Simulation summary

1. clean TiN(100), reaction Cu(dmap)2 → C10H23CuN2O2* + H* (by C-H scission, with the H going to the surface's N; Cu(dmap)2 = bis(1-dimethylamino-2-propoxo)copper), 1.78 nm² supercell: r2SCAN+rVV10 length of the new H-N bond in the product 1.04 Å